formula  symmetry  system  theory  remark  result
gas-phase dissociative ionization e⁻ + IrMe(CO)3 → IrMe(CO)2 + CO⁺ + 2 e⁻  -  -  B2GP-PLYP-D3(BJ)//ωB97X-D3(BJ)  not checked against measurements  thermochemical threshold energy at 0 K 15.98 eV
the reaction BH3* + Cl* → BH2* + HCl* on Mo(110) precovered with 8.9 Cl per nm²  -  1.12 nm² cell  optB88-vdW//rev-vdW-DF2  not checked against measurements; the layer rearranges into a higher form than its reference, and a lower one may exist  reaction energy (each species adsorbed separately) 0.30 eV
O elimination from cyclo[CH(O)CHCHCHCHCH]* to give C6H6* and O* on the (211) facet of Rh  -  -  harmonic transition-state theory on optB88-vdW//rev-vdW-DF2  the same calculation in rev-vdW-DF2 missed its lab check on barriers  log10 of the forward rate constant in s⁻¹ (200 °C) 6.9; log10 of the forward rate constant in s⁻¹ (300 °C) 8.0; log10 of the forward rate constant in s⁻¹ (400 °C) 8.8; log10 of the backward rate constant in s⁻¹ (300 °C, per site at unit coverages) -2.7
pristine TiN(100)  -  reaction MoCl5 → MoCl4* + Cl* at a full inhibitor layer of pivalic acid (bound by tBuCOOH → C5H9O2* + ½ H2; 3.9 per nm²), 1.78 nm² supercell  r²SCAN+rVV10  not checked against measurements; a product has no bond to the surface, and might desorb; the reference layer relaxed to a lower form  reaction energy (from the separated reactants to the adsorbed products) -1.91 eV
the reaction Mo(N(CH3)2)(NH3)* → Mo(HN(CH3)2)(NH2)* on Mo/N-terminated β-Mo2N(001)  -  -  harmonic transition-state theory on optB88-vdW//rev-vdW-DF2  the same calculation in rev-vdW-DF2 missed its lab check on barriers  log10 of the forward rate constant in s⁻¹ (200 °C) -0.5; log10 of the forward rate constant in s⁻¹ (300 °C) 2.1; log10 of the forward rate constant in s⁻¹ (400 °C) 3.9; log10 of the backward rate constant in s⁻¹ (300 °C) 1.2
Ru(0001) (clean surface)  -  reaction Ru(chd)(CO)3 → Ru(chd)(CO)2* + CO* (Ru(chd)(CO)3 = tricarbonyl(1,3-cyclohexadiene)ruthenium) at a full inhibitor layer of butanal (bound by butanal → C4H7O* + ½ H2; 3.8 per nm²), less one molecule per cell,, 1.57 nm² supercell  r²SCAN+rVV10  not checked against measurements; the inhibitors move aside, over an unknown barrier; the top may be a constrained point on the way into the layer  transition-state energy (relative to the separated reactants) -0.22 eV; shift of the transition-state energy by the inhibitor (inhibited less uninhibited surface, each at its best site) 3.84 eV
non-crystalline InGaZnO4 formed by cooling at 3 kelvin per picosecond  -  Zn atom (bonded to 5 O; 3.40 Å from the defect) at an O vacancy holding one H (charge -1; as H on metal; the missing O was bonded to 1 In, 1 Ga and 1 Zn; nearest metals In at 1.7 Å, Ga at 1.8 Å, Zn at 2.1 Å, Zn at 2.8 Å and Ga at 3.1 Å)  r²SCAN  such values missed their lab check; a learned potential made the glass; metals trap two of the electrons, and in HSE06 such forms are almost never as stable as charge +1  quadrupole coupling C_Q of ⁶⁷Zn -17.0 MHz; field-gradient asymmetry η 0.54
the gas-phase ion-pair formation e⁻ + GeHF2 → GeHF⁺ + F⁻ + e⁻  -  -  CCSD(T)//ωB97X-D3(BJ)  not checked against measurements  thermochemical threshold energy at 0 K 10.29 eV
one NH3 molecule on free-standing graphene with a six-atom hole (one ring) whose 6 rim atoms are replaced by O  -  -  RPBE-D3(0) on r²SCAN+rVV10 geometries  r2SCAN+rVV10 missed its lab check on the few such cases measured; partly strain, at r2SCAN+rVV10's lattice constant  energy relative to the free gas (at the transition state for passing through) 0.412 eV; barrier to pass through the sheet from its physisorption well 0.62 eV
a-MoO3 with 4.1 OH/nm² (Mo native oxide model)  -  reaction O-H* + MoO2Cl2 → O-MoO2Cl* + HCl at a full inhibitor layer of (dimethylamino)trimethylsilane (bound by SiMe3(NMe2) + H* → SiC3H9* + C2H7N; 2.7 per nm²), 1.46 nm² supercell  HSE06-D3(BJ)//r²SCAN+rVV10  not checked against measurements; a surface atom is drawn up, over an unknown barrier; one patch of a glass that a learned potential made  reaction energy (from the separated reactants to the separated products) 0.07 eV
diamond cubic Si  -  substitutional Cl atom (ClSi), M_tot = 1 μ_B at q = +2, M_tot = 0 μ_B at q = +1  DD-r²SCAN  the spin is unsure; may be a broken-symmetry spin state; such barriers missed their lab check, and real ones can be far lower  classical capture barrier from the configuration-coordinate curves (hole capture at charge +1) 0.00 eV; Marcus capture barrier (hole capture at charge +1) 0.00 eV
gas-phase DEA reaction SiH3(NSi2H6) + e⁻ → SiH2(NSi2H6) + H⁻  -  -  B2GP-PLYP-D3(BJ)//ωB97X-D3(BJ)  not checked against measurements  thermochemical threshold energy at 0 K 3.28 eV
beta-Si3N4  -  C–Al defect pair (CN–AlSi), +1 charge state, spin-1/2, at the N site with 3 Si neighbors at an average distance of 1.73 Å, near-C1 symmetry  HSE06  -  net spin on all the Al atoms 0.07 electrons; net spin on all the C atoms 0.60 electrons; net spin on all the N atoms 0.28 electrons; net spin on all the Si atoms 0.05 electrons
α-cristobalite SiO2(101) surface with 4.9 single silanol groups per nm²  -  band of the torsion of OH bonded to Si (one mode per cell) at the reacting site after the step O-H* + HfCp(NMe2)3 → O-Hf(C5H5)(NMe2)2* + HNMe2, cell area 1.6 nm²  rev-vdW-DF2  such values missed their lab check in r2SCAN+rVV10; the product may have lower forms  harmonic wavenumber 1006 cm-1
Cl⁺ fragment ion production via e⁻ + GeCl2(PH3) → GeCl(PH3) + Cl⁺ + 2e⁻ in the gas phase  -  -  r²SCAN-D4//ωB97X-D3(BJ)  not checked against measurements  thermochemical threshold energy at 0 K 16.90 eV
Al-Sc compound Al3Sc  Pm-3m, no. 221  freestanding 1.02-nm-thick (100)-oriented thin film, 5 atomic layers thick, Al-terminated top and bottom, top side covered with 6 ordered O adatoms per nm², current in the [010] direction at 300 K  r²SCAN  not checked against measurements  ballistic conductance per width 5.61 G₀/nm; ballistic conductance per cross-sectional area 0.426 ×10¹⁵ S/m²; ratio to the bulk's ballistic conductance per area 0.733; ratio to the bulk's conductivity (at the same constant relaxation time) 0.629; ratio to the clean film's ballistic conductance (along the same crystal direction) 0.797